We ran DFT (PBE) on dibarium stannate [Pbam] and found that its ρ_calc is 6.261 g/cm³, its average nearest-neighbour interatomic distance is 2.280 angstrom, its cell parameter a is 6.493 angstrom, its unit cell dimension b is 10.67 angstrom, its length of lattice vector c is 3.502 angstrom and its average distance d_avg from Sn to the 6 nearest atoms is 2.187 angstrom. In experiments on Ba2SnO4 (I4/mmm), the density is 6.4 g/cm³ (nanostructure, experimental, nanocrystalline powder, hydrostatic in toluene).
We ran PBE+D3(BJ) on Se substituting for S (next to 3 Ti) in TiMoS4 [P-6m2] (1 in 16) and found that its cell parameter a is 3.224 angstrom, its length of lattice vector c is 11.94 angstrom, its average distance from the impurity site to the 3 nearest atoms is 2.540 angstrom and its volumetric strain based on volume per atom is 1.025 %.
When a neutral copper-site vacancy in RuCuAl4 [P4/mmm] (periodic cell with 24 atoms) is calculated with DFT (PBEsol), the electronic DOS in a window of about ±0.4 eV centered on the Fermi energy is 0.404 states/eV per atom.
When lead replacing gallium (site 2 of 3) in InGa3Te2Se2 [P3m1] (1 out of 12) is calculated with PBE+D3(BJ), the energy of substitution is 1.14 eV.
We ran SevenNet-0 (machine-learned potential) on Hf2Zr2TiAlN6 [C2] and found that its volume is 11.2 Å³ per atom.
When a (311)-oriented surface of AuGe2 [Fm-3m] (d_slab = 3.7 Å) is calculated with DFT (LDA), the electronic DOS in a window of about ±0.2 eV centered on the Fermi energy is 0.571 states/eV per atom.
We ran HSE06@PBE on a (100)-oriented surface of hafnium zirconate [I-4m2] (d_slab = 6.0 Å) and found that its theoretical energy band gap is 5.57 eV.
When a (110)-oriented surface of antifluorite dimagnesium silicide (d_slab = 4.5 Å) is calculated with PBE+D3(BJ), the electron affinity χ is 3.22 eV.
When nitrogen replacing oxygen (next to 3 Al and 1 Ga) in β-GaAlO3 [C2/m] (N doping level: 16.7%) is calculated with DFT (LDA) (remark: doubtful: the moment doesn't fit the electron count, so bands are partly filled on this k-mesh), the total spin magnetic moment of the cell is 0.835 Bohr magnetons and the highest spin magnetic moment among all atomic sites is 0.198 Bohr magnetons.
When a (010)-oriented surface of HfWO4 [Cmmm] (d_slab = 10.4 Å) is calculated with DFT (PBE) (remark: doubtful: it includes the strain energy of another functional's geometry), the specific surface energy is 0.95 J/m2.
When Sn2SeS3 [P1] is calculated with DFT (PBEsol), the conduction-band effective mass is 0.26 m0.
We ran DFT (PBEsol) on a (11-20)-oriented surface of KScO2 [R-3m] (d_slab = 4.8 Å) and found that its theoretical minimum direct energy gap is 2.250 eV.
When a (001)-oriented surface of face-centered cubic palladium (d_slab = 5.9 Å) is calculated with DFT (PBE), the specific surface energy is 1.55 J/m2. In the lab, Pd (fcc, Fm-3m) shows a mean surface energy of 2.1 J/m².
We ran PBE+D3(BJ) on NbMoS2Se2 [P3m1] (remark: doubtful) and found that its electronic DOS in a window of about ±0.4 eV centered on the Fermi energy is 0.386 states/eV per atom.
We ran SevenNet-0 (machine-learned potential) on a neutral germanium-site vacancy (site 1 of 3) in SiGe7 [P-42m] (-1.5% biaxial (001) strain, 32-atom supercell, Ge-rich conditions) and found that its defect formation enthalpy ΔH_f is 1.23 eV.
We ran DFT (r2SCAN) on a (010)-oriented surface of Ga3P2As [Cm] (d_slab = 17.5 Å) and found that its electron affinity χ is 4.14 eV.